formula & space group & system & functional & remark & result \\
\hline
BN & F4̄3m, #216 & Mg_B, defect charge +1, spin moment 2 μ_B, concentration 1·10²⁰ cm⁻³, neglecting scattering by free electrons and holes & PBEsol (partly with r²SCAN force constants) + T-matrix and Boltzmann transport & the same calculation in r2SCAN missed its lab check on dopants that give free carriers; the defect's scattering is probably a little low; leaves out scattering by the defect's spin or reorientation; rough, as its spin state depends on the k-points & κ_L (300 K, defect IFC perturbation only) 393 W/mK \\
the gas-phase reaction AlMe2(iPr-amd) → AlMe2 + iPr-amd & - & iPr-amd: N,N'-diisopropylacetamidinato & a collision-limit estimate on PBE0-D3(BJ) & not checked against measurements & upper bound on log10(k∞/s⁻¹) at 200 °C -33.9; upper bound on log10(k∞/s⁻¹) at 300 °C -24.4; upper bound on log10(k∞/s⁻¹) at 400 °C -17.8 \\